## BiSbSe3, sheet
LDA results
remark: doubtful
ionisation energy: 5.73 eV

## Ga6Te3Se2S, 2D sheet, isotropic in-plane strain of +1%
GGA-PBE results
remark: doubtful
ionisation energy: 5.65 eV

## W2S3Se, 2D sheet, isotropic in-plane strain of +1.5%
HSE results
remark: doubtful
ionisation energy: 5.76 eV

## HfSSe, sheet
LDA results
remark: doubtful
ionisation energy: 5.84 eV